{"compound": "monoclinic HfO2", "system": "complex formed by a Si substitutional on Hf and an In substitutional on Hf, charge 0, spin 1/2, about C1 symmetry, nucleus: O with 1 Si at 1.73 Å and 1 Hf at 2.22 Å, with the most spin", "method": "HSE06 hybrid DFT", "remark": "a lower, rearranged state exists", "¹⁷O A_iso [MHz]": -69.1, "uniaxial hyperfine constant b of the oxygen-17 nucleus (A∥ = a + 2b) [MHz]": -83.3, "¹⁷O quadrupole coupling constant [MHz]": 8.43, "asymmetry parameter of the electric-field-gradient (EFG) tensor": 0.66, "Voronoi spin population of the atom [electrons]": 0.509, "PAW-sphere s spin population of the atom [electrons]": 0.012}
{"compound": "monoclinic ZrO2", "space_group": "P2_1/c", "system": "complex formed by a Ta substitutional on Zr and an Al substitutional on Zr, charge -1, spin 1/2, about C1 symmetry, nucleus: O with 1 Ta at 2.02 Å and 2 Zr at 2.12 to 2.14 Å, 2.02 Å from the atom with the most spin", "method": "r2SCAN on HSE06 geometries", "remark": "in a test radical the isotropic part was over 25% off the all-electron value", "¹⁷O A_iso [MHz]": 0.02, "uniaxial hyperfine constant b of the oxygen-17 nucleus (A∥ = a + 2b) [MHz]": -2.33}